{"compound": "amorphous Ti48Si12C40", "system": "melt-quenched", "method": "PBEsol", "remark": "some light atoms bonded to each other; a learned potential made the glass", "Si–Si distance of closest approach [Å]": 2.30, "shortest Si–C nearest-neighbor distance [Å]": 1.82, "shortest Si–Ti nearest-neighbor distance [Å]": 2.42, "C–C distance of closest approach [Å]": 1.38, "shortest C–Ti nearest-neighbor distance [Å]": 1.95, "Ti–Ti distance of closest approach [Å]": 2.41}
{"compound": "amorphous Ta48Si12C40", "system": "melt-quenched", "method": "PBEsol", "remark": "some light atoms bonded to each other; a learned potential made the glass", "Si–Si distance of closest approach [Å]": 2.32, "shortest Si–C nearest-neighbor distance [Å]": 1.82, "shortest Si–Ta nearest-neighbor distance [Å]": 2.42, "C–C distance of closest approach [Å]": 1.38, "shortest C–Ta nearest-neighbor distance [Å]": 1.99, "Ta–Ta distance of closest approach [Å]": 2.67}